Computed values

At the DFT-r2SCAN level, Ag2MgSr2 (P4/mbm) shows a resistivity times mean free path along worst axis of 19.6 ×10⁻¹⁶ Ω m².

At the DFT-r2SCAN level, Dy2Ru3Ge5 (Ibam) shows a mean interband ε2 from 800 to 2500 nm of 25.

According to DFT-r2SCAN, CuLa2Si3 (Fmmm) has a unscreened plasma energy of free electrons of 2.60 eV, a least unscreened plasma energy over polarisations of 2.47 eV, a lowest plasmon of 14.10 eV, a sunlight absorbed by an opaque piece of 51 %, a daylight through a 10 nm film of 29 % and a width of hyperbolic range of 0.00 eV.

At the DFT-r2SCAN level, Sc2La2O5 (Imma) shows an interband ε2 (0.5 eV) of 6.0, an interband ε2 (0.75 eV) of 4.6, an interband ε2 (1 eV) of 5.1, an interband ε2 (1.25 eV) of 3.4, an interband ε2 (1.5 eV) of 3.5 and an interband ε2 (2 eV) of 2.9.

According to DFT-r2SCAN, inverse Heusler CoFe2Ti has a bulk modulus of 162 GPa.

At the DFT-r2SCAN level, Zn3MoN4 (Pmn21) shows an electrons per atom (filled shells, Zn 3d) of 9.9, a band centre from the valence band top (filled shells, Zn 3d) of -5.50 eV, an electrons per atom (filled shells, Mo 4d) of 3.8, a band centre from the valence band top (filled shells, Mo 4d) of -3.82 eV, an electrons per atom (filled shells, N 2p) of 4.5 and a band centre from the valence band top (filled shells, N 2p) of -2.83 eV.

According to r2SCAN+rVV10, Ba3BiO3Cl3 (Pnma) has an electron mass (along a) of 2.7 m_e, an electron mass (along b) of 19 m_e and an electron mass (along c) of 27 m_e.

According to r2SCAN+rVV10, UMnRbSe3 (Cmcm) has a field gradient Vzz (Rb) of 1.28 ×10²¹ V/m², a field gradient's asymmetry (Rb) of 0.61, a quadrupole coupling size (Rb) of 4.15 MHz, a highest NQR line (Rb) of 2.20 MHz, a field gradient Vzz (Mn) of -4.24 ×10²¹ V/m² and a field gradient's asymmetry (Mn) of 0.07.

At the r2SCAN+rVV10 level, GaIrCaBa (R3m) shows a mean Bader charge (Ba) of 0.96 e, a mean Bader charge (Ca) of 0.98 e, a mean Bader charge (Ir) of -1.88 e and a mean Bader charge (Ga) of -0.06 e.

According to DFT-HSE06, ZnCuSe2 (Pmn2_1) has a theoretical band gap of 0.00 eV.

At the DFT-r2SCAN level, Pu3ZnK2O12 (P-1) shows an electron density of states mass of 6.9 m_e, an effective density of conduction states at 300 K of 4.5e+20 per cm³, a distance to the next conduction band of its spin of 0.11 eV, a distance to the conduction bottom of the other spin of 0.07 eV, a hole mass of 25 m_e and a hole density of states mass of 10 m_e.

At the DFT-r2SCAN level, ZnRu5Y2B2 (P4/mbm) shows a field gradient Vzz (B) of 0.23 ×10²¹ V/m², a field gradient's asymmetry (B) of 0.47, a quadrupole coupling size (B) of 0.223 MHz and a highest NQR line (B) of 0.115 MHz.